DFT (PBEsol) predicts that Mo₂F₅ (space group C2/c, monoclinic) (remark: not the ground state) has a mean distance between the Mo site and its first-shell neighbors of 2.060 Å.
DFT (PBE) gives MoNbAl₄ (space group P2, monoclinic) a mean distance between the Mo site and its first-shell neighbors of 2.825 Å.